Relaxed structures from a DFT study of these cases:
- Ag (Fm-3m)
- pseudomorphic Ag on bare cubic TaN(100)

They can include metastable forms and reference structures, such as a clean host or a free molecule. Learned potentials proposed many of the starting structures, and made any amorphous part.

Whole layers (AgN3Ta3), relaxed in r2SCAN+rVV10 with the first 2 atoms held:
7
Lattice="3.1022 0 0 0 3.1022 0 0 0 26.5" pbc="T T F"
Ta 0 0 2
N 1.551 1.551 2
N 3.1 3.1 4.094
Ta 1.545 1.545 4.256
Ta 3.079 3.079 6.365
N 1.512 1.512 6.468
Ag 2.265 2.265 8.963

Whole layers (AgN3Ta3), relaxed in r2SCAN+rVV10 with the first 2 atoms held:
7
Lattice="3.1022 0 0 0 3.1022 0 0 0 26.5" pbc="T T F"
Ta 0 0 2
N 1.551 1.551 2
N 0.001 0.001 4.095
Ta 1.556 1.556 4.256
Ta 0.018 0.018 6.365
N 1.585 1.585 6.468
Ag 0.806 0.806 8.971

Whole layers (AgN3Ta3), relaxed in r2SCAN+rVV10 with the first 2 atoms held:
7
Lattice="3.1022 0 0 0 3.1022 0 0 0 26.5" pbc="T T F"
Ta 0 0 2
N 1.551 1.551 2
N 0 0 4.098
Ta 1.551 1.551 4.252
Ta 0.001 0.002 6.373
N 1.552 1.553 6.458
Ag 0.007 1.552 8.926

Whole layers (AgN3Ta3), relaxed in PBEsol with the first 2 atoms held:
7
Lattice="3.1022 0 0 0 3.1022 0 0 0 26.5" pbc="T T F"
Ta 0 0 2
N 1.551 1.551 2
N 0.005 0.005 4.111
Ta 1.56 1.56 4.203
Ta 0.013 0.013 6.349
N 1.585 1.585 6.399
Ag 1.08 1.08 8.806

Whole layers (AgN3Ta3), relaxed in PBEsol with the first 2 atoms held:
7
Lattice="3.1022 0 0 0 3.1022 0 0 0 26.5" pbc="T T F"
Ta 0 0 2
N 1.551 1.551 2
N 3.098 3.098 4.111
Ta 1.544 1.544 4.203
Ta 3.09 3.09 6.348
N 1.518 1.518 6.401
Ag 2.041 2.041 8.812

Whole layers (AgN3Ta3), relaxed in PBEsol with the first 2 atoms held:
7
Lattice="3.1022 0 0 0 3.1022 0 0 0 26.5" pbc="T T F"
Ta 0 0 2
N 1.551 1.551 2
N 0 0 4.111
Ta 1.551 1.551 4.207
Ta 0 0.001 6.347
N 1.551 1.552 6.407
Ag 1.551 0.009 8.859

Whole layers (AgN3Ta3), relaxed in rev-vdW-DF2 with the first 2 atoms held:
7
Lattice="3.1022 0 0 0 3.1022 0 0 0 26.5" pbc="T T F"
Ta 0 0 2
N 1.551 1.551 2
Ta 1.974 1.974 4.263
N 0.447 0.447 4.734
N 1.932 1.932 6.507
Ta 0.298 0.298 6.819
Ag 1.545 1.545 9.123

Whole layers (AgN3Ta3), relaxed in RPBE with the first 2 atoms held:
7
Lattice="3.1022 0 0 0 3.1022 0 0 0 26.5" pbc="T T F"
Ta 0 0 2
N 1.551 1.551 2
Ta 1.97 1.97 4.317
N 0.438 0.438 4.84
N 1.927 1.927 6.63
Ta 0.297 0.297 6.929
Ag 1.519 1.519 9.347

Whole layers (AgN3Ta3), relaxed in r2SCAN+rVV10 with the first 2 atoms held:
7
Lattice="3.1022 0 0 0 3.1022 0 0 0 26.5" pbc="T T F"
Ta 0 0 2
N 1.551 1.551 2
N 0 3.101 4.099
Ta 1.551 1.55 4.251
Ta 0 3.101 6.372
N 1.551 1.55 6.457
Ag 1.551 3.101 8.925

Whole layers (AgN3Ta3), relaxed in r2SCAN+rVV10 with the first 2 atoms held:
7
Lattice="3.1022 0 0 0 3.1022 0 0 0 26.5" pbc="T T F"
Ta 0 0 2
N 1.551 1.551 2
Ta 1.99 1.99 4.214
N 0.463 0.463 4.646
N 1.959 1.959 6.428
Ta 0.327 0.327 6.75
Ag 1.641 1.641 8.992

Whole layers (AgN3Ta3), relaxed in PBEsol with the first 2 atoms held:
7
Lattice="3.1022 0 0 0 3.1022 0 0 0 26.5" pbc="T T F"
Ta 0 0 2
N 1.551 1.551 2
N 0 3.102 4.111
Ta 1.552 1.551 4.206
Ta 0.001 3.102 6.347
N 1.554 1.551 6.406
Ag 0.061 1.552 8.859

Whole layers (AgN3Ta3), relaxed in rev-vdW-DF2 with the first 2 atoms held:
7
Lattice="3.1022 0 0 0 3.1022 0 0 0 26.5" pbc="T T F"
Ta 0 0 2
N 1.551 1.551 2
N 0 3.102 4.13
Ta 1.551 1.551 4.245
Ta 0 3.101 6.402
N 1.551 1.55 6.463
Ag 0.01 1.546 8.972

Whole layers (AgN3Ta3), relaxed in rev-vdW-DF2 with the first 2 atoms held:
7
Lattice="3.1022 0 0 0 3.1022 0 0 0 26.5" pbc="T T F"
Ta 0 0 2
N 1.551 1.551 2
Ta 1.984 1.967 4.262
N 0.457 0.44 4.734
N 1.929 1.937 6.508
Ta 0.28 0.321 6.817
Ag 1.416 1.675 9.127

Whole layers (AgN3Ta3), relaxed in RPBE with the first 2 atoms held:
7
Lattice="3.1022 0 0 0 3.1022 0 0 0 26.5" pbc="T T F"
Ta 0 0 2
N 1.551 1.551 2
N 3.101 0 4.141
Ta 1.55 1.551 4.309
Ta 3.101 3.101 6.466
N 1.55 1.55 6.559
Ag 0.013 1.56 9.152

Whole layers (AgN3Ta3), relaxed in RPBE with the first 2 atoms held:
7
Lattice="3.1022 0 0 0 3.1022 0 0 0 26.5" pbc="T T F"
Ta 0 0 2
N 1.551 1.551 2
Ta 1.963 1.974 4.317
N 0.431 0.442 4.841
N 1.928 1.923 6.631
Ta 0.307 0.284 6.928
Ag 1.591 1.442 9.349

Whole layers (Ag2N3Ta3), relaxed in r2SCAN+rVV10 with the first 2 atoms held:
8
Lattice="3.1022 0 0 0 3.1022 0 0 0 26.5" pbc="T T F"
Ta 0 0 2
N 1.551 1.551 2
N 0.007 0.007 4.032
Ta 1.557 1.557 4.342
Ta 2.971 2.971 6.436
N 1.425 1.425 6.601
Ag 1.686 1.686 8.966
Ag 0.124 0.124 10.695

Whole layers (Ag2N3Ta3), relaxed in r2SCAN+rVV10 with the first 2 atoms held:
8
Lattice="3.1022 0 0 0 3.1022 0 0 0 26.5" pbc="T T F"
Ta 0 0 2
N 1.551 1.551 2
N 0 0 4.035
Ta 1.551 1.551 4.34
Ta 0 0 6.429
N 1.551 1.551 6.607
Ag 1.551 1.551 8.97
Ag 0 0 10.698

Whole layers (Ag2N3Ta3), relaxed in r2SCAN+rVV10 with the first 2 atoms held:
8
Lattice="3.1022 0 0 0 3.1022 0 0 0 26.5" pbc="T T F"
Ta 0 0 2
N 1.551 1.551 2
Ta 1.949 1.949 4.196
N 0.411 0.411 4.65
N 1.945 1.945 6.45
Ta 0.365 0.365 6.77
Ag 1.888 1.888 8.951
Ag 0.338 0.338 10.656

Whole layers (Ag2N3Ta3), relaxed in PBEsol with the first 2 atoms held:
8
Lattice="3.1022 0 0 0 3.1022 0 0 0 26.5" pbc="T T F"
Ta 0 0 2
N 1.551 1.551 2
N 0 0 4.1
Ta 1.551 1.551 4.207
Ta 3.101 3.101 6.324
N 1.55 1.55 6.434
Ag 1.569 1.569 8.772
Ag 0.018 0.018 10.463

Whole layers (Ag2N3Ta3), relaxed in PBEsol with the first 2 atoms held:
8
Lattice="3.1022 0 0 0 3.1022 0 0 0 26.5" pbc="T T F"
Ta 0 0 2
N 1.551 1.551 2
Ta 1.891 1.891 4.124
N 0.348 0.348 4.461
N 1.868 1.868 6.343
Ta 0.288 0.288 6.62
Ag 1.808 1.808 8.786
Ag 0.258 0.258 10.463

Whole layers (Ag2N3Ta3), relaxed in rev-vdW-DF2 with the first 2 atoms held:
8
Lattice="3.1022 0 0 0 3.1022 0 0 0 26.5" pbc="T T F"
Ta 0 0 2
N 1.551 1.551 2
N 3.101 3.101 4.093
Ta 1.548 1.548 4.276
Ta 3.065 3.065 6.399
N 1.512 1.512 6.529
Ag 1.764 1.764 8.936
Ag 0.204 0.204 10.717

Whole layers (Ag2N3Ta3), relaxed in rev-vdW-DF2 with the first 2 atoms held:
8
Lattice="3.1022 0 0 0 3.1022 0 0 0 26.5" pbc="T T F"
Ta 0 0 2
N 1.551 1.551 2
Ta 1.917 1.917 4.228
N 0.381 0.381 4.701
N 1.913 1.913 6.502
Ta 0.334 0.334 6.822
Ag 1.85 1.85 9.028
Ag 0.3 0.3 10.783

Whole layers (Ag2N3Ta3), relaxed in RPBE with the first 2 atoms held:
8
Lattice="3.1022 0 0 0 3.1022 0 0 0 26.5" pbc="T T F"
Ta 0 0 2
N 1.551 1.551 2
N 0 0 4.068
Ta 1.55 1.55 4.417
Ta 3.043 3.043 6.569
N 1.494 1.494 6.721
Ag 1.768 1.768 9.224
Ag 0.207 0.207 11.125

Whole layers (Ag2N3Ta3), relaxed in RPBE with the first 2 atoms held:
8
Lattice="3.1022 0 0 0 3.1022 0 0 0 26.5" pbc="T T F"
Ta 0 0 2
N 1.551 1.551 2
Ta 1.916 1.916 4.282
N 0.381 0.381 4.799
N 1.913 1.913 6.626
Ta 0.33 0.33 6.925
Ag 1.825 1.825 9.275
Ag 0.275 0.275 11.16

Whole layers (Ag3N3Ta3), relaxed in r2SCAN+rVV10 with the first 2 atoms held:
9
Lattice="3.1022 0 0 0 3.1022 0 0 0 26.5" pbc="T T F"
Ta 0 0 2
N 1.551 1.551 2
N 0.001 0.001 4.087
Ta 1.551 1.551 4.262
Ta 3.095 3.095 6.357
N 1.543 1.543 6.49
Ag 1.594 1.594 8.856
Ag 0.04 0.04 10.635
Ag 1.591 1.591 12.395

Whole layers (Ag3N3Ta3), relaxed in r2SCAN+rVV10 with the first 2 atoms held:
9
Lattice="3.1022 0 0 0 3.1022 0 0 0 26.5" pbc="T T F"
Ta 0 0 2
N 1.551 1.551 2
Ta 1.977 1.977 4.212
N 0.434 0.434 4.696
N 1.945 1.945 6.492
Ta 0.355 0.355 6.789
Ag 1.866 1.866 8.939
Ag 0.326 0.326 10.69
Ag 1.88 1.88 12.45

Whole layers (Ag3N3Ta3), relaxed in PBEsol with the first 2 atoms held:
9
Lattice="3.1022 0 0 0 3.1022 0 0 0 26.5" pbc="T T F"
Ta 0 0 2
N 1.551 1.551 2
N 0.001 0.001 4.112
Ta 1.552 1.552 4.197
Ta 0.002 0.002 6.336
N 1.553 1.553 6.411
Ag 1.561 1.561 8.736
Ag 0.01 0.01 10.487
Ag 1.561 1.561 12.206

Whole layers (Ag3N3Ta3), relaxed in PBEsol with the first 2 atoms held:
9
Lattice="3.1022 0 0 0 3.1022 0 0 0 26.5" pbc="T T F"
Ta 0 0 2
N 1.551 1.551 2
Ta 1.937 1.937 4.162
N 0.394 0.394 4.576
N 1.882 1.882 6.405
Ta 0.293 0.293 6.679
Ag 1.807 1.807 8.812
Ag 0.267 0.267 10.545
Ag 1.82 1.82 12.267

Whole layers (Ag3N3Ta3), relaxed in rev-vdW-DF2 with the first 2 atoms held:
9
Lattice="3.1022 0 0 0 3.1022 0 0 0 26.5" pbc="T T F"
Ta 0 0 2
N 1.551 1.551 2
N 0.001 0.001 4.122
Ta 1.551 1.551 4.245
Ta 3.097 3.097 6.389
N 1.543 1.543 6.481
Ag 1.624 1.624 8.872
Ag 0.068 0.068 10.696
Ag 1.619 1.619 12.502

Whole layers (Ag3N3Ta3), relaxed in rev-vdW-DF2 with the first 2 atoms held:
9
Lattice="3.1022 0 0 0 3.1022 0 0 0 26.5" pbc="T T F"
Ta 0 0 2
N 1.551 1.551 2
Ta 1.945 1.945 4.24
N 0.4 0.4 4.746
N 1.907 1.907 6.545
Ta 0.32 0.32 6.839
Ag 1.825 1.825 9.02
Ag 0.286 0.286 10.817
Ag 1.84 1.84 12.624

Whole layers (Ag3N3Ta3), relaxed in RPBE with the first 2 atoms held:
9
Lattice="3.1022 0 0 0 3.1022 0 0 0 26.5" pbc="T T F"
Ta 0 0 2
N 1.551 1.551 2
N 0.001 0.001 4.111
Ta 1.549 1.549 4.347
Ta 3.078 3.078 6.487
N 1.524 1.524 6.628
Ag 1.799 1.799 9.14
Ag 0.229 0.229 11.103
Ag 1.779 1.779 13.038

Whole layers (Ag3N3Ta3), relaxed in RPBE with the first 2 atoms held:
9
Lattice="3.1022 0 0 0 3.1022 0 0 0 26.5" pbc="T T F"
Ta 0 0 2
N 1.551 1.551 2
Ta 1.917 1.917 4.284
N 0.367 0.367 4.842
N 1.883 1.883 6.673
Ta 0.299 0.299 6.949
Ag 1.793 1.793 9.243
Ag 0.253 0.253 11.162
Ag 1.807 1.807 13.089
